SiH* + * → H* + Si* on Rh(111), with * a surface site by harmonic transition-state theory on rev-vdW-DF2 (remark: this method missed its lab check on barriers; the saddle is mainly another motion than the bond's breaking) -> log10 of the forward rate constant in s⁻¹ (200 °C) 7.4, log10 of the forward rate constant in s⁻¹ (300 °C) 8.4, log10 of the forward rate constant in s⁻¹ (400 °C) 9.1, log10 of the backward rate constant in s⁻¹ (300 °C, per site at unit coverages) 6.8
the gas-phase dissociative ionization e⁻ + SeH(NMe2) → Se(NMe2)⁺ + H + 2 e⁻ by r²SCAN-D4//ωB97X-D3(BJ) (remark: not checked against measurements) -> thermochemical threshold energy at 0 K 10.39 eV
amorphous-phase GeO2, reaction Ge-O + HF → Ge-F + H-O of one molecule with one Ge-O bond, one 1.75 Å bond taken as typical, in a 132° Ge–O–Ge linkage with 4 O on the attacked Ge and 2 Ge on the leaving-group O, on reaching the transition state by r²SCAN+rVV10 (remark: a learned potential made the glass; other bonds change too; the attacked bond doesn't fully break) -> distance from the attacked Ge to the leaving O 1.86 Å, distance from the attacked Ge to the molecule's F 2.75 Å, distance from the molecule's F to the transferred H 1.21 Å, distance from the leaving O to the transferred H 1.14 Å
gas-phase dissociation CrO2H(OiPr) → CrO2H + OiPr by B2GP-PLYP-D3(BJ)//ωB97X-D3(BJ) (remark: not checked against measurements; the double hybrid and the other functionals disagree; spin-contaminated) -> bond dissociation energy at 0 K 6.30 eV
interstitial O impurity at the (1 -4 0)/(-10 -2 7) asymmetric Σ51 boundary, 48.9°, in bcc Mo, ML-potential energy ranking 3 of 121 (1 = lowest energy), solute loading 0.81 atoms per nm² by LAK + Landauer transport (remark: the same calculation in r2SCAN missed its lab check on pure metals' clean boundaries; the solute changed the boundary's structure) -> specific resistance added to the clean boundary's 0.080 fΩ m², specific resistance 1.15 fΩ m², mean electron reflection probability (incident from the (1 -4 0) grain) 58.2 %, mean electron reflection probability (incident from the (-10 -2 7) grain) 56.2 %, Landauer conductance per area 0.4996 ×10¹⁵ S/m²
ligand-exchange pathway from Al(C2H5)3 + Si2H6 to AlH(C2H5)2 + CH3CH2SiH2SiH3 in the gas phase by ωB97M-V//ωB97X-D3(BJ) -> Eckart tunneling factor at the highest transition state (100 °C) 1.1, Eckart tunneling factor at the highest transition state (200 °C) 1, Eckart tunneling factor at the highest transition state (300 °C) 1, Eckart tunneling factor at the highest transition state (400 °C) 1
NH2-functionalized α-cristobalite SiO2(101) (4.9 groups/nm²), C atom (in C9H24HfN3; bonded to 3 H and N; one of 3 alike) of the adsorbed product of the step N-H* + Hf(NEtMe)4 → N-Hf(NEtMe)3* + HNEtMe, θ = 0.61 nm⁻² by HSE06 ΔSCF on r²SCAN+rVV10 geometries (remark: its lab check passed, but had no case like this; one of several forms of this termination; the surface is metastable, as it has a lower form; the product may have lower forms) -> core-level C 1s binding energy (from the vacuum level of the adsorbate-free surface, calibrated to one measured line) 289.76 eV
perovskite-type SrTiO3 co-doped on the Sr sublattice with 1 Bi and 1 Li per 8 formula units, lowest-energy configuration found, relaxed to zero stress, space group P4mm by DD-PBE0 on r²SCAN+rVV10 geometries (remark: not checked against measurements) -> calculated band gap 3.60 eV
adlayer of RuCp on Ru(10-15), periodic surface cell of 1.35 square nanometres by RPBE//rev-vdW-DF2 (remark: not checked against measurements; a forced packing, past saturation) -> mean formation energy per adsorbate (5.2 per nm², against Ru(s), CH4(g) and H2(g)) 7.37 eV
InGaZnO4 with an amorphous structure, O atom (bonded to 1 Ga and 2 Zn; 3.58 Å from the defect) at interstitial H (charge -1; as a hydroxyl; nearest metals Zn at 2.4 Å, Ga at 2.5 Å, Ga at 2.7 Å, Zn at 2.9 Å and Zn at 2.9 Å) by r2SCAN meta-GGA (remark: such values missed their lab check; a learned potential made the glass; it may ionize in a larger cell; metals trap two of the electrons, and in HSE06 such forms are almost never as stable as charge +1) -> quadrupole coupling C_Q of ¹⁷O 4.84 MHz, field-gradient asymmetry η 0.08
Si32P4O74 supercell representing PSG with Si/P = 8, one Ne atom, deepest energy well in a single cell, centered 2.95 Å from the closest atom of the undisturbed matrix, with a closest contact of 2.96 Å between Ne and O by rev-vdW-DF2 on r²SCAN+rVV10 geometries (remark: not checked against measurements; the glass is a bond-switching model) -> solution energy (from the free gas, negative if bound) -0.09 eV
ScBr3* + Al* → AlBr* + ScBr2* on Al3Sc(111) (mixed Al/Sc termination) by harmonic transition-state theory on r²SCAN+rVV10//rev-vdW-DF2 (remark: the same calculation in rev-vdW-DF2 missed its lab check on barriers) -> log10 of the forward rate constant in s⁻¹ (200 °C, per site at unit coverages) 2.4, log10 of the forward rate constant in s⁻¹ (300 °C, per site at unit coverages) 4.1, log10 of the forward rate constant in s⁻¹ (400 °C, per site at unit coverages) 5.4, log10 of the backward rate constant in s⁻¹ (300 °C, per site at unit coverages) 10.7
In2O3 with an amorphous structure, In atom (bonded to 6 O at 2.11 to 2.33 Å), non-defective cell, melt-quench realization 2 by HSE06 on r²SCAN geometries (remark: such values missed their lab check, which had only other elements; a learned potential made the glass) -> quadrupole coupling C_Q of ¹¹⁵In -163 MHz
tungsten (Im-3m, no. 229), tensile loading in the [100] direction, uniaxial stress state by r2SCAN meta-GGA -> strain energy (at 1% tensile strain) 2.2 meV/atom, strain energy (at 2.5% tensile strain) 13.4 meV/atom, strain energy (at 5% tensile strain) 49.7 meV/atom, strain energy (at 7.5% tensile strain) 103.6 meV/atom, strain energy (at 10% tensile strain) 169.9 meV/atom, strain energy (at 12.5% tensile strain) 241.1 meV/atom
reaction cyclo[CH2CHCHCHCHCH]* → C6H6* + H* on Si-terminated Mo5Si3(110) by r²SCAN+rVV10//rev-vdW-DF2 (remark: the same calculation in rev-vdW-DF2 missed its lab check) -> activation barrier from the adsorbed reactant 0.85 eV
gas-phase ion-pair production with cation rearrangement (e⁻ + SnOCl2 → SnOCl⁺ + Cl⁻ + e⁻) by ωB97M-V//ωB97X-D3(BJ) (remark: not checked against measurements) -> thermochemical threshold energy at 0 K 7.79 eV